Calculations on hexagonal ScFe3B2 (P6/mmm, No. 191) with DFT-r2SCAN yield a formation energy of -0.29 eV/atom. With DFT-r2SCAN, we obtain for monoclinic Ca2Si2AsP3 (C2, No. 5) a formation energy of -0.77 eV/atom. Calculations on VNiAl (P4mm) with DFT-r2SCAN yield a formation energy of -0.38 eV/atom. With DFT-r2SCAN, we obtain for L10 CoNi (P4/mmm, No. 123) a formation energy of -0.01 eV/atom.